We ran hybrid DFT (HSE06) on the (100) surface of Rb2TiCl4Br2 (space group I4/mmm) (10.7 Å film) and found that its theoretical band gap is 3.18 eV.
We ran DFT (r2SCAN) on cubic ScPtCuSn (space group No. 216) and found that its theoretical band gap is 0.00 eV.
We ran DFT-PBEsol on the (110) surface of Zr5Ru4Cu (space group P4/mmm) (6.8 Å film) and found that its theoretical band gap is 0.00 eV.
When monoclinic In₅GaP₄As₂ (space group No. 8) is calculated with M06, the theoretical band gap is 1.20 eV.
We ran hybrid DFT (HSE06) on a (100) thin film of IrB (iridium monoboride) (t ≈ 8 Å, outermost Ir atoms replaced with Rh) and found that its theoretical band gap is 0.00 eV.
We ran hybrid DFT (HSE06) on the (010) surface of Cu2Ni3Sn2 (space group Cm) (5.8 Å film) and found that its theoretical band gap is 0.00 eV.
We ran DFT (LDA) on the (001) surface of SrCaInN (space group Cmcm) (4.9 Å film) and found that its theoretical band gap is 0.00 eV.
We ran hybrid DFT (HSE06) on rhombohedral Ni₆Ga₈Al (space group No. 148) and found that its theoretical band gap is 0.00 eV.
When Au2Al (space group Cmc21) is calculated with HISS, the theoretical band gap is 0.00 eV. In the lab, Au2Al (phase not stated) shows a band gap of 0 eV (metallic, no gap).
We ran DFT (r2SCAN) on orthorhombic TaMn₂Co₃ (space group No. 65) and found that its theoretical band gap is 0.00 eV.
We ran HSEsol on the (0 1 0) face of monoclinic Ba₂Ag₂Sn (space group No. 15) (9.4 Å thick) and found that its theoretical band gap is 0.00 eV.
We ran PBEsol+DMFT on the (0 1 0) face of orthorhombic VNb₂TaO₈ (space group No. 44) (6.8 Å thick) (remark: not the ground state) and found that its theoretical band gap is 0.30 eV.
We ran AM05 on the (101̄0) face of hexagonal CoNiAs (space group No. 189) (20.8 Å thick) and found that its theoretical band gap is 0.00 eV.
When the (001) surface of VOF (space group Pnma) (10.3 Å film) is calculated with HISS, the theoretical band gap is 2.80 eV.
When the (101̄1) face of hexagonal Au₃Ag₃Ga (space group No. 176) (7.6 Å thick) is calculated with hybrid DFT (HSE06), the theoretical band gap is 0.00 eV.
When the (1 0 0) face of orthorhombic Ba₃SiCl₂ (space group No. 71) (7.0 Å thick) is calculated with DFT-PBEsol, the theoretical band gap is 0.00 eV.
When TaNbNiSi2 (space group Cm) is calculated with hybrid DFT (HSE06), the theoretical band gap is 0.00 eV.
When a (100) thin film of Ba₂OHI (about 12 Å thick, orientation given in the ordered crystal's axes, with strontium in place of the outermost barium) is calculated with sX-LDA, the theoretical band gap is 3.89 eV.
When the (0 1 0) face of monoclinic CaLa₂HfO₆ (space group No. 14) (6.0 Å thick) is calculated with HISS+SOC, the theoretical band gap is 4.87 eV.
When monoclinic In₃Al₂NP₄ (space group No. 8) is calculated with hybrid DFT (HSE06), the theoretical band gap is 1.26 eV.
We ran DFT-PBEsol on triclinic Ag₇Au (space group No. 2) and found that its theoretical band gap is 0.00 eV.
When the (112̄0) face of rhombohedral InCrO₂ (space group No. 166) (4.5 Å thick) is calculated with DFT (LDA), the theoretical band gap is 0.00 eV.
We ran SCAN on the (0 1 0) face of orthorhombic BaCaCdPAs (space group No. 36) (8.6 Å thick) and found that its theoretical band gap is 0.83 eV.
When the (11-20) surface of ScHf2Zr4 (space group R-3m) (6.4 Å film) is calculated with DFT-PBEsol, the theoretical band gap is 0.00 eV.